{"compound": "Ru4VNb5", "space_group": "C2/m, #12", "method": "r²SCAN", "elastic constant (C46) [GPa]": 10.0}
{"compound": "Bi3InS6", "space_group": "Cmc21", "method": "r²SCAN+rVV10", "elastic constant (C44) [GPa]": 18.9, "elastic constant (C55) [GPa]": 13.5, "elastic constant (C66) [GPa]": 13.1}
{"compound": "Ta2Ag3Cs3S8", "space_group": "C2, #5", "method": "r²SCAN+rVV10", "elastic constant (C11) [GPa]": 17.6, "elastic constant (C12) [GPa]": 7.4, "elastic constant (C13) [GPa]": 10.6, "elastic constant (C22) [GPa]": 65.8, "elastic constant (C23) [GPa]": 13.4, "elastic constant (C33) [GPa]": 30.3}
{"compound": "AlY3Se2", "space_group": "Immm, #71", "method": "r²SCAN+rVV10", "elastic constant (C44) [GPa]": 33.6, "elastic constant (C55) [GPa]": 80.7, "elastic constant (C66) [GPa]": 29.1}
{"compound": "NiVP2O8", "space_group": "P2_1/m, #11", "method": "r²SCAN+U", "elastic constant (C44) [GPa]": 58.2, "elastic constant (C55) [GPa]": 56.7, "elastic constant (C66) [GPa]": 49.8, "elastic constant (C15) [GPa]": 5.3, "elastic constant (C25) [GPa]": -3.3, "elastic constant (C35) [GPa]": 18.1}
{"compound": "La8Sb5As", "space_group": "I-4", "method": "r²SCAN+rVV10", "elastic constant (C11) [GPa]": 117, "elastic constant (C12) [GPa]": 39.6, "elastic constant (C13) [GPa]": 30.7, "elastic constant (C33) [GPa]": 107, "elastic constant (C44) [GPa]": 23.8, "elastic constant (C66) [GPa]": 26.2}
{"compound": "NaKTe", "space_group": "Pnma, #62", "method": "r²SCAN+rVV10", "elastic constant (C11) [GPa]": 33.2, "elastic constant (C12) [GPa]": 13.1, "elastic constant (C13) [GPa]": 10.6, "elastic constant (C22) [GPa]": 38.2, "elastic constant (C23) [GPa]": 18.2, "elastic constant (C33) [GPa]": 29.7}
{"compound": "Li4O3H3Br", "space_group": "P2_1/m, #11", "method": "r²SCAN", "elastic constant (C44) [GPa]": 6.8, "elastic constant (C55) [GPa]": 9.0, "elastic constant (C66) [GPa]": 14.7, "elastic constant (C15) [GPa]": 5.5, "elastic constant (C25) [GPa]": 2.4, "elastic constant (C35) [GPa]": 5.4}
{"compound": "V2TaMgO6", "space_group": "P1, #1", "method": "r²SCAN+U", "elastic constant (C24) [GPa]": 7.9, "elastic constant (C25) [GPa]": -5.6, "elastic constant (C26) [GPa]": 1.4, "elastic constant (C34) [GPa]": 10.2, "elastic constant (C35) [GPa]": -4.6, "elastic constant (C36) [GPa]": -0.8}
{"compound": "VSbO2F6", "space_group": "P-1", "method": "r²SCAN+rVV10", "elastic constant (C11) [GPa]": 31.5, "elastic constant (C12) [GPa]": 10.1, "elastic constant (C13) [GPa]": 8.0, "elastic constant (C22) [GPa]": 41.4, "elastic constant (C23) [GPa]": 1.3, "elastic constant (C33) [GPa]": 49.4}
{"compound": "GaFeCrTi", "space_group": "F-43m, #216", "method": "r²SCAN", "elastic constant (C11) [GPa]": 238, "elastic constant (C12) [GPa]": 95.8, "elastic constant (C44) [GPa]": 125}
{"compound": "Ga2Cu2Te3S", "space_group": "C2, #5", "method": "r²SCAN+rVV10", "elastic constant (C11) [GPa]": 103, "elastic constant (C12) [GPa]": 50.3, "elastic constant (C13) [GPa]": 37.5, "elastic constant (C22) [GPa]": 89.1, "elastic constant (C23) [GPa]": 51.3, "elastic constant (C33) [GPa]": 103}
{"compound": "La4Zr3O12", "space_group": "P-1", "method": "r²SCAN", "elastic constant (C44) [GPa]": 70.6, "elastic constant (C55) [GPa]": 65.4, "elastic constant (C66) [GPa]": 84.0, "elastic constant (C14) [GPa]": -1.5, "elastic constant (C15) [GPa]": -0.4, "elastic constant (C16) [GPa]": -2.1}
{"compound": "Ni2MnS6", "space_group": "C2/m", "method": "r²SCAN+rVV10", "elastic constant (C46) [GPa]": 7.3}
{"compound": "NbAlSrO5", "space_group": "C2/c, #15", "method": "r²SCAN", "elastic constant (C46) [GPa]": 22.2}
{"compound": "Ag5Mg", "space_group": "R32, #155", "method": "r²SCAN", "elastic constant (C11) [GPa]": 138, "elastic constant (C12) [GPa]": 84.6, "elastic constant (C13) [GPa]": 58.4, "elastic constant (C33) [GPa]": 157, "elastic constant (C44) [GPa]": 22.4, "elastic constant (C14) [GPa]": 0.1}